Computed values

With MS1, we obtain for monoclinic Ge5Si (100) [P2_1/m, No. 11] (film thickness: 13.8 Å, termination: H) an electron affinity (EA) of 3.51 eV.

Calculations on hexagonal Ti3AsSe3 (0001) [P6_3/m, No. 176] (5.3-Å-thick slab) with PBEsol yield a calculated energy gap of 0.00 eV.

With r²SCAN, we obtain for orthorhombic RuSr2KO5 [Immm, No. 71] (remark: not the ground state) a ΔEf of -2.18 eV atom⁻¹.

With r²SCAN, we obtain for a nanosheet of SnTeS4 an IP of 6.15 eV.

Calculations on the (100) surface of BaZnO2 [Pnma] (11.9 Å film) with HSE06 yield an electron affinity (EA) of 1.48 eV.

Calculations on a neutral missing Ba atom in rhombohedral Pd6Ba2SiP [R-3m, No. 166] (relative to the pure elements, supercell of 30 atoms) with HSE06 (remark: doubtful: it includes the strain energy of another functional's geometry) yield an E_form of 3.38 eV.

Calculations on tetragonal BiSn2Ga2 [I4/mmm, No. 139] with PBEsol yield an average volume per atom of 24.5 Å3/atom.

Calculations on a Cl substitutional on O (site 3 of 3) in hexagonal Ca3SiO5 [P6_3mc, No. 186] (on 1 of 20 sublattice sites) with r2SCAN+D3(BJ) yield a total magnetization of the cell of 1 μ_B and a maximum site-projected spin moment of 0.072 μ_B.

Calculations on a Ge substitutional on As in rhombohedral Cu3Fr3As2 [R-3m, No. 166] (on 1 of 8 sublattice sites) with r²SCAN yield a total magnetization of the cell of 1 μ_B and a maximum site-projected spin moment of 0.156 μ_B.

Calculations on a Br substitutional on Te (site 2 of 2) in tetragonal In4SbTe3 [I4/mmm, No. 139] (on 1 of 12 sublattice sites) with r2SCAN+D3(BJ)-ATM+SOC yield a density of electronic states g(E) within roughly 0.4 eV on either side of the Fermi level of 0.348 states/eV per atom.

With r²SCAN, we obtain for an Ir substitutional on Ru in hexagonal AlRuTi4N2 [P-6m2, No. 187] (on 1 of 4 sublattice sites) a density of electronic states g(E) within roughly 0.4 eV on either side of the Fermi level of 0.522 states/eV per atom.

With r²SCAN, we obtain for a neutral Ca-on-Al antisite (site 2 of 4) in trigonal Al8Ca3Ba [P3m1, No. 156] (relative to the pure elements, supercell of 36 atoms) an E_form of 0.81 eV.

With PBEsol, we obtain for perovskite SrHfS3 [Pnma] a calculated min. direct gap of 1.341 eV.

With PET-OMat-S (machine-learned potential), we obtain for neutral interstitial Sr in tetragonal Al7Sr2Si [P-4m2, No. 115] (relative to the pure elements, supercell of 40 atoms) an E_form of 3.37 eV.

With PBEsol, we obtain for rhombohedral V2Ta5C7 [R-3m, No. 166] a density of electronic states g(E) within roughly 0.4 eV on either side of the Fermi level of 0.378 states/eV per atom, an arithmetic mean of the Voigt and Reuss shear moduli of 221.1 GPa, a Hill-averaged Young's modulus of 542.8 GPa, a C11 of 611.9 GPa, a C12 of 164.4 GPa and a C13 of 218.3 GPa.

With r²SCAN, we obtain for the (001) surface of VCr2 [I4/mmm] (17.2 Å film) (remark: doubtful) a surface energy of 2.45 J/m^2.

With HSE06, we obtain for the (100) surface of Nb2NiGe2 [C2/m] (12.8 Å film) (remark: doubtful: it includes the strain energy of another functional's geometry) a surface energy of 2.02 J/m^2.

With HISS, we obtain for the (11-20) surface of IrCo3Ni2 [P3m1] (6.4 Å film) (remark: doubtful: the run may have ended in a false, metastable or unconverged electronic or spin state) a maximum site-projected spin moment of 2.333 μ_B.

With HSE06, we obtain for tetragonal Cu2AgMg3 (110) [P4/mmm, No. 123] (4.4-Å-thick slab) (remark: doubtful: it includes the strain energy of another functional's geometry) a surface energy of 0.90 J/m^2.

With HSE06, we obtain for rhombohedral IrNi2MgO6 [R3, No. 146] (remark: doubtful) a calculated maximum gap around the Fermi energy of 0.532 eV, a calculated E_LUMO − E_HOMO of 0.532 eV and a maximum site-projected spin moment of 1.585 μ_B.

Calculations on tetragonal V2TiN [P4/nmm, No. 129] with PBEsol yield a calculated energy gap of 0.00 eV.

With HISS+SOC, we obtain for orthorhombic MgBaS2 (100) [Pnma, No. 62] (3.6-Å-thick slab) (remark: doubtful: it includes the strain energy of another functional's geometry) a surface energy of 0.57 J/m^2.

Calculations on tetragonal Zn4PtY5 (101) [P4/mmm, No. 123] (10.4-Å-thick slab) with r²SCAN yield a density of electronic states g(E) within roughly 0.2 eV on either side of the Fermi level of 0.834 states/eV per atom.

Calculations on orthorhombic Al2Ga3P4Sb (100) [Imm2, No. 44] (7.9-Å-thick slab) with PBEsol yield an electron affinity (EA) of 4.27 eV.

With PBEsol, we obtain for tetragonal AlCr4 (110) [I4/m, No. 87] (18.1-Å-thick slab) an electron work function of 3.97 eV.

Calculations on ZrTiSi2Se2 [P4mm] with r²SCAN yield a unit-cell parameter a of 3.520 Å and a cell length c of 8.676 Å.

With HSE12s, we obtain for tetragonal MgBa (101) [P4/mmm, No. 123] (12.1-Å-thick slab) a calculated energy gap of 0.00 eV.

Calculations on a Hf substitutional on Ti in cubic AlCuCoTi [F-43m, No. 216] (on 1 of 8 sublattice sites) with r2SCAN+SOC yield a density of electronic states g(E) within roughly 0.4 eV on either side of the Fermi level of 0.712 states/eV per atom.

Calculations on orthorhombic Cu5Pd6Ge (010) [Cmmm, No. 65] (6.3-Å-thick slab) with HSE06 (remark: doubtful) yield a density of electronic states g(E) within roughly 0.2 eV on either side of the Fermi level of 0.273 states/eV per atom.

Calculations on hexagonal InPdGd (10-10) [P-62m, No. 189] (6.6-Å-thick slab) with SevenNet-l3i5 (machine-learned potential) yield a surface energy of 0.91 J/m^2.

Calculations on a nanosheet of orthorhombic PtS2 [Pbca, No. 61] (number of layers: 4) with sX-LDA yield a calculated min. direct gap of 2.267 eV.

With LDA, we obtain for Pb substituting for Zr in Zr3N2 [R-3c] (16.7% Pb) a density of electronic states g(E) within roughly 0.4 eV on either side of the Fermi level of 0.397 states/eV per atom.